| compound | space group | system | method | shortest O-Ir distance [Å] | distance of O from the nearest ideal Ir site [Å] | length of O's hop [Å] |
|---|---|---|---|---|---|---|
| Ir | Fm3̄m | interstitial O (Oᵢ) diffusion, at the top of the highest barrier on the 3D diffusion pathway, 6 Ir neighboring O | r2SCAN | 1.92 | 1.64 | 1.27 |